DFT results

| Crystal | Space group | Functional | Result |
|---|---|---|---|
| Fe₂Ni₅Ga | #69 | r2SCAN | local magnetic moment on Fe 3.03 Bohr magnetons; local magnetic moment on Ga -0.04 Bohr magnetons |
| Ac₃NpO₇ | #63 | r2SCAN | local magnetic moment on Np 1.83 Bohr magnetons |
| RbCaCeBr₆ | #163 | r2SCAN+U | local magnetic moment on Ce 1.01 Bohr magnetons |
| ordered Ba₂Mg₀.₅Zn₀.₅ | #123 | r2SCAN | local magnetic moment on Mg -0.07 Bohr magnetons |
| PdPt₃Cu₂ | #164 | r2SCAN | local magnetic moment on Pd 0.34 Bohr magnetons |
| Cs₃CeBi₂Se₆ | #12 | r2SCAN+rVV10 | local magnetic moment on Ce 1.02 Bohr magnetons |
| Fe6Al2B | P-62m | r2SCAN | local magnetic moment on Al -0.11 Bohr magnetons; local magnetic moment on B -0.21 Bohr magnetons |
| YMnFeO₅ | #55 | r2SCAN+U | local magnetic moment on Mn -2.53 Bohr magnetons; local magnetic moment on Fe 3.83 Bohr magnetons |
| Sr₂CrMoO₆ | #14 | r2SCAN+U | local magnetic moment on Cr 2.31 Bohr magnetons; local magnetic moment on Mo -0.48 Bohr magnetons |
| Ba₄SrIn₂ | #166 | r2SCAN | local magnetic moment on Sr 0.05 Bohr magnetons; local magnetic moment on In -0.05 Bohr magnetons |
| Li₂RhOsO₆ | #146 | r2SCAN | local magnetic moment on Os 0.33 Bohr magnetons |
| Cu₃MnO₆ | #65 | r2SCAN+U | local magnetic moment on Mn 3.42 Bohr magnetons |